Simulation summary

Ba₃SiO₅ (tribarium silicate) (No. 215) by PBEsol -> isotropic aggregate VP 4.794 km s⁻¹, S-wave velocity of the polycrystalline material 2.395 km s⁻¹, Debye temperature derived from elastic moduli 305.5 K